First-principles data

α-quartz GeO2 (No. 152), Ge vacancy, net magnetization 1 μB (q = -1), 0 μB (q = -2), metastable geometry for q = -1 | HISS (remark: one charge is never the lowest (negative U); one vibration describes it poorly; such values missed their lab check) | Huang Rhys factor (charge -1, from the geometry of charge -2): 98 | effective phonon energy (charge -1, along the -1/-2 configuration coordinate): 22 meV | Huang Rhys factor (charge -2, from the geometry of charge -1): 35 | effective phonon energy (charge -2, along the -1/-2 configuration coordinate): 49 meV | emission width at 0 K (electron capture at charge -1): 0.42 eV
β-Ga2O3 (No. 12), O vacancy adjacent to C incorporated on the O sublattice, O sites: CN = 4 to Ga, d_avg = 2.01 Å, and CN = 3 to Ga, d_avg = 1.87 Å, M = 0 μB (q = +2), 1 μB (q = +1), metastable at q = +1 | DFT-HSE06 (remark: one charge is never the lowest (negative U); one vibration describes it poorly; from an extrapolated curve; such values missed their lab check) | Huang Rhys factor (charge +1, from the geometry of charge +2): 70
bixbyite In2O3, N incorporated on the O sublattice, total spin moment of 0 μB in the +1 charge state and 1 μB in the 0 charge state | DFT-r2SCAN (remark: one charge is never the lowest (negative U); one vibration describes it poorly; from an extrapolated curve; such values missed their lab check) | Huang Rhys factor (charge +1, from the geometry of charge 0): 23 | Huang Rhys factor (charge 0, from the geometry of charge +1): 93
α-Al2O3 (R-3c), interstitial W, net spin 0 μB at charge 0 and 1 μB at charge -1 | DD-r2SCAN (remark: a lower electronic state was found; one charge is never the lowest (negative U); one vibration describes it poorly; from an extrapolated curve; such values missed their lab check) | Huang Rhys factor (charge -1, from the geometry of charge 0): 52
alpha-quartz SiO2, Ge incorporated on the Si sublattice adjacent to C incorporated on the Si sublattice, total spin moment of 0 μB in the 0 charge state and 1 μB in the -1 charge state | DFT-r2SCAN (remark: one charge is never the lowest (negative U); one vibration describes it poorly; such values missed their lab check) | Huang Rhys factor (charge 0, from the geometry of charge -1): 85 | effective phonon energy (charge 0, along the 0/-1 configuration coordinate): 27 meV | effective phonon energy (charge -1, along the 0/-1 configuration coordinate): 30 meV | emission width at 0 K (hole capture at charge -1): 0.67 eV
Si, substitutional N impurity adjacent to a substitutional Al impurity, total spin moment of 0 μB in the 0 charge state and 1 μB in the -1 charge state | HISS (remark: one vibration describes it poorly; such values missed their lab check) | Huang Rhys factor (charge 0, from the geometry of charge -1): 17 | effective phonon energy (charge 0, along the 0/-1 configuration coordinate): 45 meV | Huang Rhys factor (charge -1, from the geometry of charge 0): 17 | effective phonon energy (charge -1, along the 0/-1 configuration coordinate): 22 meV | emission width at 0 K (hole capture at charge -1): 0.09 eV
ZnO, As incorporated on the O sublattice, total spin moment of 0 μB in the +3 charge state and 1 μB in the +2 charge state | DFT-HSE06 (remark: it has rearranged away from the named sites; the same atoms are lower as another defect; a lower electronic state was found; one charge is never the lowest (negative U); one vibration describes it poorly; from an extrapolated curve; such values missed their lab check) | Huang Rhys factor (charge +2, from the geometry of charge +3): 80
InGaZnO4 (No. 10), interstitial F atom adjacent to Sn incorporated on the Ga sublattice, no cation disorder, net spin moment per supercell 1 μB in charge state +1 and 0 μB in charge state 0 | DFT-HSE06 (remark: one vibration describes it poorly; from an extrapolated curve; such values missed their lab check) | Huang Rhys factor (charge +1, from the geometry of charge 0): 57
monoclinic ZrO2, interstitial N atom, net magnetization 0 μB (q = +1), 1 μB (q = 0), metastable geometry for q = +1 | DFT-r2SCAN (remark: a lower electronic state was found; one charge is never the lowest (negative U); one vibration describes it poorly; such values missed their lab check) | Huang Rhys factor (charge +1, from the geometry of charge 0): 35 | effective phonon energy (charge +1, along the +1/0 configuration coordinate): 43 meV | effective phonon energy (charge 0, along the +1/0 configuration coordinate): 34 meV
A-type La2O3, C incorporated on the La sublattice, net magnetization 1 μB (q = -2), 2 μB (q = -3), metastable geometry for q = -3 | DD-r2SCAN (remark: it has rearranged away from the named sites; one charge is never the lowest (negative U); the same atoms are lower as another defect; one vibration describes it poorly; such values missed their lab check) | Huang Rhys factor (charge -2, from the geometry of charge -3): 47 | effective phonon energy (charge -2, along the -2/-3 configuration coordinate): 20 meV | effective phonon energy (charge -3, along the -2/-3 configuration coordinate): 19 meV
cubic Y2O3 (No. 206), Sb incorporated on the Y sublattice, 6-coordinate Y site, mean Y–O bond length 2.28 Å, spin-only moments 0 μB (charge -2) and 1 μB (charge -3) | DFT-r2SCAN (remark: it has rearranged away from the named sites; one charge is never the lowest (negative U); one vibration describes it poorly; one charge would lose its carrier to a band; such values missed their lab check) | Huang Rhys factor (charge -2, from the geometry of charge -3): 93 | effective phonon energy (charge -2, along the -2/-3 configuration coordinate): 18 meV | effective phonon energy (charge -3, along the -2/-3 configuration coordinate): 17 meV
GaN, Li incorporated on the Ga sublattice adjacent to B incorporated on the Ga sublattice, total spin moment of 0 μB in the 0 charge state and 1 μB in the -1 charge state | HISS (remark: the same atoms are lower as another defect; a lower electronic state was found; one vibration describes it poorly; from an extrapolated curve; such values missed their lab check) | Huang Rhys factor (charge -1, from the geometry of charge 0): 70
monoclinic HfO2 (P21/c), C on O's site next to Si on Hf's site, on the O site with 4 Hf neighbours at a mean 2.20 Å, net spin 0 μB at charge 0 and 1 μB at charge -1 | DFT-r2SCAN (remark: it has rearranged away from the named sites; one charge is never the lowest (negative U); a lower electronic state was found; one vibration describes it poorly; from an extrapolated curve; such values missed their lab check) | Huang Rhys factor (charge -1, from the geometry of charge 0): 73
ordered Hf0.5Zr0.5O2 (No. 7), interstitial H atom adjacent to F incorporated on the O sublattice, on the O sublattice with 1 Hf and 2 Zr neighbours, average bond length 2.11 Å, total magnetization 1 μB for q = -1 and 0 μB for q = -2 | DD-r2SCAN (remark: one charge is never the lowest (negative U); one vibration describes it poorly; such values missed their lab check) | Huang Rhys factor (charge -1, from the geometry of charge -2): 40 | effective phonon energy (charge -1, along the -1/-2 configuration coordinate): 29 meV | effective phonon energy (charge -2, along the -1/-2 configuration coordinate): 28 meV
AlN, C incorporated on the Al sublattice, total spin moment of 0 μB in the +1 charge state and 1 μB in the 0 charge state | DFT-HSE06 (remark: one vibration describes it poorly; from an extrapolated curve; such values missed their lab check) | Huang Rhys factor (charge 0, from the geometry of charge +1): 58
Ge, interstitial F atom adjacent to a substitutional S impurity, total spin moment of 1 μB in the 0 charge state and 0 μB in the -1 charge state | HISS (remark: one charge is never the lowest (negative U); it has rearranged away from the named sites; one vibration describes it poorly; such values missed their lab check) | Huang Rhys factor (charge 0, from the geometry of charge -1): 41 | effective phonon energy (charge 0, along the 0/-1 configuration coordinate): 12 meV | effective phonon energy (charge -1, along the 0/-1 configuration coordinate): 15 meV | emission width at 0 K (hole capture at charge -1): 0.14 eV